Computed values

According to r²SCAN+U, CrVO4-type iron vanadate has a swelling on filling with Li of 7.7 %, a mean voltage on filling with Li of 3.03 V, an energy above rivals once filled with Li of 12 meV per atom, a Li atoms taken up per formula unit of 1 and a mean binding energy of Li in the voids of 3.03 eV.
At the r²SCAN+U level, GeO6V2 [P-1] shows a swelling on filling with Li of 4.0 %, a mean voltage on filling with Li of 2.98 V, an energy above rivals once filled with Li of 36 meV per atom and a mean binding energy of Li in the voids of 2.98 eV.